DFT results

| compound | symmetry | case | theory | result |
|---|---|---|---|---|
| Al6PdSc2 | #164 | - | HSE | mean density of states in a window of roughly ±0.2 eV centred on E_F 0.386 states/eV per atom |
| W5Ti3 | Pm | - | SG4 | mean density of states in a window of roughly ±0.2 eV centred on E_F 0.996 states/eV per atom |
| Z phase (CrNTa) | - | (001) in-plane biaxial strain of -1.5% | HSE | mean density of states in a window of roughly ±0.2 eV centred on E_F 0.258 states/eV per atom; strain energy per atom 13.89 meV/atom; direction-averaged in-plane stress σ_ip (positive for tension) -14.01 GPa |
| Ti2CSn | R-3m | - | r²SCAN | mean density of states in a window of roughly ±0.2 eV centred on E_F 0.566 states/eV per atom; mean carrier speed at the Fermi energy 4.163 10⁵ m/s; directionally averaged bare plasma frequency 4.600 eV; unscreened plasma energy in the basal plane 5.081 eV; unscreened plasma frequency along c 3.439 eV; direction-averaged ρλ 11.86 10⁻¹⁶ Ω m² |